Computed values

crystal & symmetry & system & method & remark & result \\
\hline
aqueous reaction of HF$_2$⁻ with [Al(OH)$_3$-OSi(OH)$_3$]⁻ (a cluster representing a silicate of Al) that breaks the Al–O bond & - & 3 additional explicit water molecules, 1 M etchant, alternative to the lowest pathway found, incoming group binds to the metal first & PBE0-D3(BJ)/SMD//B3LYP-D4 & this method missed its lab check; continuum solvation is poor at so high a charge; the metal has fewer neighbors than in many solids, so may react far more easily than its film; the metal may hold too few waters; ωB97M-V's barriers on metals are below measured ones; forms with a further bridge, which can be much lower, were left out & Gibbs energy barrier at 25 °C (largest rise from the reactants or any minimum reached first) 47.0 kJ/mol \\
CuAl2 & I4/mcm & randomly placed In atoms on Al sites, 24.8 per 100 lattice sites, or 37% of the Al sites & DFT-PBEsol & - & root-mean-square displacement of the atoms from their lattice sites 0.13 Å; largest principal strain against the perfect crystal at equal volume (in any cell, uncertain by up to 2 points) 1.1 % \\